First-principles data

O vacancy close to the SiO2/GaN interface for the two polar orientations of GaN, 5.9 Å inside the a-SiO2 layer, measured from interface 2 with the N-face (000-1) of GaN, site bonded to 2 Si atoms / r2SCAN (remark: one site in one model; includes a wider rearrangement of the stack; not converged with the cell's size; the same calculation in HSE06 missed its lab check) / transition level above valence band of GaN (+2/0): 1.64 eV
gas-phase reaction GaCl → Ga + Cl / a collision-limit estimate on r²SCAN-D4//PBE0-D3(BJ) (remark: not checked against measurements) / log10 of an upper bound on the high-pressure rate constant in s⁻¹ (200 °C): -36.6 / log10 of an upper bound on the high-pressure rate constant in s⁻¹ (300 °C): -27.6 / log10 of an upper bound on the high-pressure rate constant in s⁻¹ (400 °C): -21.3
InH⁻ formation by electron attachment to gas-phase InH2 with loss of a neutral hydrogen atom / B2GP-PLYP-D3(BJ)//ωB97X-D3(BJ) (remark: not checked against measurements) / thermochemical threshold energy at 0 K: 1.06 eV
CuAu-ordered GaAlAs2 (P-4m2), Sc on Al's site, an ordered alloy, with the pure elements as reservoirs / r²SCAN with HSE06 band edges (remark: not checked against measurements) / formation energy with Fermi level in mid gap: -0.36 eV / most stable charge with Fermi level in mid gap: 0.00 e